formula	space group	system	functional	remark	result
Zr₈Zn₄In₃Ga	Immm	-	SOGGA	doubtful: it includes the strain energy of another functional's geometry	mixing enthalpy with respect to I4/mmm Zr₂ZnIn and I4/mmm Zr₂ZnGa 1.842 meV atom⁻¹
NiRu2Si2	Pmma	-	r²SCAN	-	DOS within ~0.4 eV of E_F 0.756 states/eV per atom
Pt2Ni3Al5	P2/m	-	HSE	-	DOS within ~0.2 eV of E_F 0.280 states/eV per atom
Fe₄Co₃Pd	I4/mmm	-	GGA-PBEsol	without LO-TO splitting	highest-frequency Γ mode without LO–TO splitting 297 cm⁻¹
HfPt₃Se₅Te₃	P3m1	-	HSE06+D3(BJ)	-	DOS within ~0.4 eV of E_F 0.218 states/eV per atom
InTaO₄	Cmmm	-	GW (G0W0 from r2SCAN)	-	computed smallest valence-to-conduction band gap at the same k-point 4.200 eV
Y₄Sc₃InN₈	P2/m	neutral N vacancy (VN) (site 2 of 4), relative to the pure elements, supercell of 32 atoms	vdW-DF-cx	doubtful: it includes the strain energy of another functional's geometry	energy of formation 4.3 eV
Y₂Pt₃AlSi₄	P4̄m2	neutral Pt-on-Y antisite defect (PtY), 30-atom supercell	r2SCAN+SOC	-	DOS within ~0.4 eV of E_F 0.291 states/eV per atom
(100)-oriented LiVF₄ surface	Cmmm	9.6-Å-thick slab	LDA	-	DOS within ~0.2 eV of E_F 0.669 states/eV per atom; spin polarization near the Fermi level 100 %; highest spin magnetic moment among all atomic sites 1.542 μB
SnGe₂Si₁₃	Cm	neutral Si-on-Ge antisite defect (SiGe) (next to 1 Ge, 2 Si and 1 Sn), relative to the pure elements, supercell of 32 atoms	GGA-PBEsol	-	energy of formation 0.0 eV
K₂NaScF₆	-	(100) film, slab thickness of about 12 Å	GGA-PBEsol	-	E_vac − E_CBM 1.7 eV
Mg2Sc3Hf	P4/mmm	neutral Sc interstitial, 24-atom cell, from the pure elements	HSE	doubtful: it includes the strain energy of another functional's geometry	energy of formation 3.3 eV